Formula	Space group	Case	Method	Result
LaAg2AlPb	P4/mmm	2 + 2 superlattice	DFT-PBEsol	ΔHf -0.31 eV/atom
ordered Hf1.5Zr1.5N	R32, no. 155	1:1 superlattice	DFT-r2SCAN	electronic DOS in a window of about ±0.4 eV centered on the Fermi energy 0.668 states/eV per atom
BaAg2Sb2	I4/mmm, no. 139	-	TM	electronic DOS in a window of about ±0.4 eV centered on the Fermi energy 0.377 states/eV per atom
Mg2ZnAs2	P3m1, no. 156	-	EV93	strong-absorption onset (α = 10 μm⁻¹) 1.994 eV; reflectivity R(λ = 589 nm) 41.34 %; index of refraction n for 589 nm light 4.495; extinction coefficient at 589 nm 0.673; index of refraction n for 193 nm light 0.972; extinction coefficient at 193 nm 2.499